Calculations on the reaction C2H6* → 2 CH3* on N/Ti-terminated TiN(100) with harmonic transition-state theory on rev-vdW-DF2 (remark: this method missed its lab check on barriers) yield a base-10 logarithm of the forward reaction rate constant in s⁻¹ at 200 °C of -17.5, a base-10 logarithm of the forward reaction rate constant in s⁻¹ at 300 °C of -12.4, a base-10 logarithm of the forward reaction rate constant in s⁻¹ at 400 °C of -8.8, a base-10 logarithm of the per-site reverse rate constant in s⁻¹ at 300 °C and unit coverages of -6.9 and a log10 of the reactive sticking probability at 300 °C of -24.7.